## amorphous Al2O3 with 7.2×10¹⁴ OH/cm², H2O adsorbed on a full inhibitor layer of ethanol (bound by EtOH + OH* → C2H5O* + H2O; 5.4 per nm²), simulation cell cross-section 1.11 nm²
transition-state theory on HSE06-D3(BJ)//r2SCAN+rVV10 results
remark: r2SCAN+rVV10 missed its lab check on layers' densities and losses; one patch of a glass that a learned potential made; the reference surface relaxed to a lower form; the slab has a lower form
Arrhenius activation energy of molecular desorption (250 °C): 0.63 eV
log10 of the rate constant of molecular desorption in s⁻¹ (150 °C): 8.6
log10 of the rate constant of molecular desorption in s⁻¹ (250 °C): 10.0
log10 of the rate constant of molecular desorption in s⁻¹ (350 °C): 11.0
log10 of the rate constant of molecular desorption in s⁻¹ (450 °C): 11.7

## rutile (titanium(IV) oxide), Fe-for-Ti substitution (FeTi), charge +2, spin 2, about Cs symmetry, nucleus: O with 3 Ti at 1.94 to 1.98 Å, 4.14 Å from the atom with the most spin, mean of 2 alike
DD-PBE0 on HSE06 geometries results
isotropic ¹⁷O hyperfine coupling a: -0.83 MHz
axial ¹⁷O hyperfine coupling b (A∥ = a + 2b): -1.05 MHz
quadrupole coupling eQVzz/h of ¹⁷O: 1.41 MHz
net spin on the atom (in its Voronoi cell): 0.021 electrons

## otherwise H-covered Si(110), band of the bend of H bonded to two Si (one mode per cell) at the reacting site after the step SiH3* → SiH* + H2(g) (at two bonded surface atoms (Ge-SiH3 and Ge-H)), 1.3 nm² cell
rev-vdW-DF2 results
remark: the product may have lower forms
harmonic wavenumber: 648 cm-1

## reduced-density amorphous InGaZnO4 (ρ = 5.24 g cm⁻³), Ga atom (neighbours O at 1.80, 1.82 and 1.90 Å; nearest metal Ga at 2.95 Å; 1.76 Å from the defect) with the most spin in its sphere at an O vacancy (charge +1; the missing O was bonded to 2 Ga and 1 Zn; nearest metals Ga at 1.8 Å, Ga at 1.8 Å, Zn at 2.2 Å, Ga at 3.2 Å and In at 3.4 Å)
LAK on r2SCAN geometries results
remark: a learned potential made the glass; this form is never the stable one in HSE06
net s spin on the atom (in its PAW sphere): 0.044 electrons
net p spin on the atom (in its PAW sphere): 0.063 electrons
net d spin on the atom (in its PAW sphere): 0.015 electrons

## C in place of one N atom 4.3 Å below the TiN(100) surface
rev-vdW-DF2 results
remark: this method missed its lab check on pure metals
substitution energy (C taken from gaseous CH4 minus 2 H2, N returned to gaseous NH3 minus 3/2 H2): 1.90 eV

## wurtzite GaN with Ca on 12.5% of the cation sites and Ti on 12.5% of the cation sites, stress-free, one quasi-random Ga36Ca6Ti6N48 cell
r2SCAN+rVV10 results
volume per cation site: 24.21 Å³
c/a ratio: 1.594
mean internal parameter u: 0.3823

## solid Fe(C5H4Me)2, molecular crystal, space group P21/c, Z = 4 in the primitive cell
r2SCAN+rVV10//rev-vdW-DF2 results
remark: the same calculation in rev-vdW-DF2 missed its lab check on differences between like compounds
static sublimation energy (no vibrations): 96.8 kJ/mol
sublimation enthalpy at 298 K (estimated as the static energy minus 2RT): 91.9 kJ/mol

## aluminium antimonide, O-for-Sb substitution (OSb), q = -1, O displaced from the lattice site after relaxation
r2SCAN meta-GGA results
displacement of O from the lattice site: 0.86 Å

## gaseous SbCl2(OEt), name: dichloro(ethoxo)antimony
binary-encounter-Bethe (BEB) theory on Hartree-Fock orbitals with an ωB97M-V threshold results
remark: not checked against measurements
peak total electron-impact ionization cross section: 16.3 Å²
electron energy at the peak of the ionization cross section: 74 eV

## loss of one H atom from adsorbed CH2C(O)CHO to the Cu(111) surface, leaving CH2C(O)CO* and H*
r2SCAN+rVV10//rev-vdW-DF2 results
remark: not checked against measurements
reaction energy (each species adsorbed separately): 0.45 eV

## a 3-atom Bi cluster on Ta(110), lowest form found, unreacted with the surface
r2SCAN+rVV10 results
remark: this method missed its lab check
binding energy per atom against isolated adatoms (positive if bound): 0.05 eV
energy to detach one atom as an isolated adatom: 0.10 eV
binding energy per atom against free atoms (positive if bound): 4.29 eV

## interstitial W in amorphous Ti38B25N37, largest-void insertion with ionic relaxation, mean of the per-site values
r2SCAN meta-GGA results
remark: this method missed its lab check; a learned potential made the glass; the glass settled further at some sites; single hops understate the barrier to diffusion
barrier of the easiest single hop: 2.47 eV
solution energy at the easiest hop's saddle (against bulk W): 3.37 eV